First-principles data

Task: estimate the ωB97M-V//ωB97X-D3(BJ) result for the gas-phase dissociation B(AsH3)⁺ → B⁺ + AsH3 (remark: not checked against measurements).
Answer: ΔE_diss(0 K) 1.80 eV